[BEEF-vdW] Cd₄MgZn₃S₂Te₆ [Cm] (remark: doubtful: it includes the strain energy of another functional's geometry): mixing energy relative to Cd₂Zn₂STe₃ and Cd₂Mg₂STe₃ in the P3m1 structure = -20.30 meV per atom
[DFT-HSE06] Cd2MgZnSTe3 [Cm] (remark: doubtful: it includes the strain energy of another functional's geometry): mixing energy relative to Cd₂Zn₂STe₃ and Cd₂Mg₂STe₃ in the P3m1 structure = 1.593 meV per atom